Calculations on the reaction SiH3Cl* → SiH2Cl* + H* on Si-terminated IrSi(011) (axes b < a < c) precovered with 2.5 CH2CHCH2 per nm² (1.57 nm² cell) with harmonic transition-state theory on optB88-vdW//rev-vdW-DF2 (remark: the same calculation in rev-vdW-DF2 missed its lab check on clean surfaces' barriers; the layer rearranges into a higher form than its reference, and a lower one may exist; DFT didn't follow the whole path) yield a log10 of the rate constant of the forward reaction in s⁻¹ at 200 °C of 6.7, a log10 of the rate constant of the forward reaction in s⁻¹ at 300 °C of 7.5, a log10 of the rate constant of the forward reaction in s⁻¹ at 400 °C of 8.0, a common logarithm of the rate constant of the back reaction in s⁻¹ per site, at 300 °C and unit coverages of -7.3 and a decadic logarithm of the reactive sticking coefficient at 300 °C in the absence of blocking by the layer of -4.5.

Calculations on Ru(dmbd)(CO)₃* → Ru(CO)₃* + dmbd* on Ru(0001) with 7.5 NH nm⁻² preadsorbed (1.59 nm² cell, dmbd: 2,3-dimethylbutadiene) with harmonic transition-state theory on r2SCAN+rVV10//rev-vdW-DF2 (remark: the same calculation in rev-vdW-DF2 missed its lab check on clean surfaces' barriers; a ligand is bound by another atom than usual; the layer has a lower arrangement that the search missed; a lower path may have been missed; only an estimate, as no saddle converged; may be too fast, as any rise to the separated fragments isn't counted) yield a log10 of the rate constant of the forward reaction in s⁻¹ at 200 °C of -0.3, a log10 of the rate constant of the forward reaction in s⁻¹ at 300 °C of 2.4 and a log10 of the rate constant of the forward reaction in s⁻¹ at 400 °C of 4.3.

With harmonic transition-state theory on r2SCAN+rVV10//rev-vdW-DF2, we obtain for Al(CH₃)₂Cl* → Al(CH₃)Cl* + CH₃* on the Al/Cu-terminated θ-CuAl₂(101) surface (remark: the same calculation in rev-vdW-DF2 missed its lab check on barriers) a log10 of the rate constant of the forward reaction in s⁻¹ at 200 °C of 7.6, a log10 of the rate constant of the forward reaction in s⁻¹ at 300 °C of 8.4, a log10 of the rate constant of the forward reaction in s⁻¹ at 400 °C of 9.0, a common logarithm of the rate constant of the back reaction in s⁻¹ per site, at 300 °C and unit coverages of 7.9 and a log₁₀ of the surface reaction probability per collision from the gas phase at 300 °C of 0.0.

With harmonic transition-state theory on RPBE//rev-vdW-DF2, we obtain for the reaction Ir(EtCp)(CO)2* → Ir(cyclo[C(CHCH3)CHCHCHCH])(CO)2* + H* on Ir(111) precovered with 1.9 (EtCp) per nm² (surface cell area 1.61 nm²) (remark: an adsorbate's ring lies on the surface, and has nearly left its metal; may be too fast, as any rise to the separated fragments isn't counted; the reactant is unbound in this method, so this means little) a log10 of the rate constant of the forward reaction in s⁻¹ at 200 °C of 10.4, a log10 of the rate constant of the forward reaction in s⁻¹ at 300 °C of 10.9 and a log10 of the rate constant of the forward reaction in s⁻¹ at 400 °C of 11.3.